Computed values

A pair of substitutional Al and S atoms on the Cu sublattice of Cu [Fm-3m] (supercell size: 108 sites) was studied in PBEsol on rescaled r2SCAN geometries (remark: the same calculation in r2SCAN missed its lab check on indium's pairs in Cu and Ag), where its binding energy of the lowest-energy configuration found (positive = attractive) equals 0.015 eV.